- LaInS<sub>3</sub> (space group P2<sub>1</sub>/m): r2SCAN shifted to the HSE06 gap computed optical absorption onset relative to E<sub>g</sub> 0.34 eV, threshold energy for direct absorption of 10 per micrometer 3.30 eV, optical absorption coefficient for vertical transitions at a wavelength of 589 nm 0.00 per μm, η<sub>max</sub> of an ideal 0.5 μm thick solar cell (direct transitions only) 12.1 %
- TlFe<sub>2</sub>S<sub>2</sub> (space group Cmcm): r2SCAN shifted to the HSE06 gap computed optical absorption onset relative to E<sub>g</sub> 0.02 eV, threshold energy for direct absorption of 10 per micrometer 1.49 eV, optical absorption coefficient for vertical transitions at a wavelength of 589 nm 8.0 per μm, η<sub>max</sub> of an ideal 0.5 μm thick solar cell (direct transitions only) 32.3 %
- NiAu<sub>2</sub>GaO<sub>6</sub> (space group C2/c): r2SCAN+U shifted to the HSE06 gap computed optical absorption onset relative to E<sub>g</sub> 0.04 eV, threshold energy for direct absorption of 10 per micrometer 2.67 eV, optical absorption coefficient for vertical transitions at a wavelength of 589 nm 0.00 per μm, η<sub>max</sub> of an ideal 0.5 μm thick solar cell (direct transitions only) 17.1 %
- ZnGaON (space group Pmc2<sub>1</sub>): r2SCAN shifted to the HSE06 gap computed optical absorption onset relative to E<sub>g</sub> 0.05 eV, threshold energy for direct absorption of 10 per micrometer 3.57 eV, optical absorption coefficient for vertical transitions at a wavelength of 589 nm 0.00 per μm, η<sub>max</sub> of an ideal 0.5 μm thick solar cell (direct transitions only) 8.5 %
- MgRu<sub>2</sub>O<sub>6</sub> (space group P-31m): r2SCAN shifted to the HSE06 gap computed optical absorption onset relative to E<sub>g</sub> 0.04 eV, threshold energy for direct absorption of 10 per micrometer 2.38 eV, optical absorption coefficient for vertical transitions at a wavelength of 589 nm 1.9 per μm, η<sub>max</sub> of an ideal 0.5 μm thick solar cell (direct transitions only) 21.2 %
- La<sub>5</sub>Si<sub>3</sub>O<sub>13</sub> (space group P6<sub>3</sub>/m): r2SCAN shifted to the HSE06 gap computed optical absorption onset relative to E<sub>g</sub> 0.38 eV, threshold energy for direct absorption of 10 per micrometer 0.89 eV, optical absorption coefficient for vertical transitions at a wavelength of 589 nm 7.8 per μm, η<sub>max</sub> of an ideal 0.5 μm thick solar cell (direct transitions only) 10.0 %
- BaTe<sub>3</sub>S<sub>6</sub> (space group Cmc2<sub>1</sub>): r2SCAN+rVV10 shifted to the HSE06 gap computed optical absorption onset relative to E<sub>g</sub> 0.39 eV, threshold energy for direct absorption of 10 per micrometer 1.83 eV, optical absorption coefficient for vertical transitions at a wavelength of 589 nm 19 per μm, η<sub>max</sub> of an ideal 0.5 μm thick solar cell (direct transitions only) 23.4 %
- tetragonal RbK2VSe4 (space group I-42m): r2SCAN+rVV10 shifted to the HSE06 gap computed optical absorption onset relative to E<sub>g</sub> 0.03 eV, threshold energy for direct absorption of 10 per micrometer 2.35 eV, optical absorption coefficient for vertical transitions at a wavelength of 589 nm 4.6 per μm, η<sub>max</sub> of an ideal 0.5 μm thick solar cell (direct transitions only) 22.5 %